{"compound": "a-SiO2 (4.1 OH/nm²)", "system": "reaction [C2H3O2]* + RuCpEt(CO)2 → [C2H3O2]Ru(C5H5)Et(CO)* + CO (RuCpEt(CO)2 = dicarbonyl(cyclopentadienyl)(ethyl)ruthenium) at a full inhibitor layer of acetic acid (bound by AcOH + OH* → C2H3O2* + H2O; 3.4 per nm²), less one molecule per cell,, simulation cell cross-section 1.45 nm²", "method": "ωB97M-V//r2SCAN+rVV10", "remark": "not checked against measurements; an unconfirmed saddle; one patch of a glass that a learned potential made; the slab has a lower form", "ETS − E(separated reactants) [eV]": 1.86, "Ea from the adsorbed state [eV]": 2.66}
{"compound": "amorphous HfO2 with 6.7 OH per nm²", "system": "(cyclopentadienyl)tris(dimethylamido)hafnium adsorbed on a full inhibitor layer of 1-hexyne (bound by BuCCH + OH* → C6H9* + H2O; 5.0 per nm²), 1.19 nm² cell", "method": "optB88-vdW//r2SCAN+rVV10", "remark": "not checked against measurements; one patch of a glass that a learned potential made", "molecular adsorption energy (negative if bound) [eV]": -1.14}
{"compound": "clean (110) surface of tungsten", "system": "reaction [C4H9S]* + Mo(NMe2)4 → NMe2* + [C4H9S]Mo(NMe2)3 (Mo(NMe2)4 = tetrakis(dimethylamido)molybdenum) at a full inhibitor layer of butanethiol (bound by BuSH → C4H9S* + ½ H2; 6.1 per nm²), less one molecule per cell,, simulation cell cross-section 1.48 nm²", "method": "optB88-vdW//r2SCAN+rVV10", "remark": "not checked against measurements; from a constrained structure, not a true saddle; the reference layer relaxed to a lower form", "ETS − E(separated reactants) [eV]": 5.01, "Ea from the adsorbed state [eV]": 5.80}
{"compound": "bare TiN(100)", "system": "reaction [C4H9S]* + AlH3(NMe3) → H* + [C4H9S]AlH2(NMe3) (AlH3(NMe3) = trihydrido(trimethylamine)aluminium) at a full inhibitor layer of butanethiol (bound by BuSH → C4H9S* + ½ H2; 5.6 per nm²), less one molecule per cell,, 1.78 nm² cell, gas at 10 Pa", "method": "transition-state theory on rev-vdW-DF2//r2SCAN+rVV10", "remark": "not checked against measurements; from a constrained structure, not a true saddle; its electronic state is in doubt; the products lie above the transition state; the reference layer relaxed to a lower form; the top may be a constrained point on the way into the layer; with estimated vibrations", "Arrhenius activation energy referenced to the adsorbed state at 250 °C [eV]": 0.61, "log k (base 10, k in s⁻¹) for the surface reaction from the adsorbed state at 250 °C": 6.2}
{"compound": "clean (0001) surface of ruthenium", "system": "trihydrido(trimethylamine)aluminium adsorbed on a full inhibitor layer of butanethiol (bound by BuSH → C4H9S* + ½ H2; 5.7 per nm²), less one molecule per cell,, simulation cell cross-section 1.57 nm²", "method": "r2SCAN+rVV10", "remark": "not checked against measurements", "molecular adsorption energy (negative if bound) [eV]": -0.47}
{"compound": "clean (100) surface of copper", "system": "reaction [C4H9S]* + MoCl5 → Cl* + [C4H9S]MoCl4 at a full inhibitor layer of butanethiol (bound by BuSH → C4H9S* + ½ H2; 5.9 per nm²), supercell area 1.01 nm², p_gas = 10 Pa", "method": "transition-state theory on r2SCAN+rVV10", "remark": "not checked against measurements; a lower path may exist; an inhibitor lifts off the surface, over an unknown barrier; each molecule is taken to wait as the bound ion; from a constrained structure, not a true saddle; includes a rearrangement of the surface; other bonds change too; the top may be a constrained point on the way into the layer; with estimated vibrations", "log10 kr (reverse reaction, kr in s⁻¹) at 400 °C": 5.8, "log10 of the reactive uptake coefficient at 400 °C": -5.3}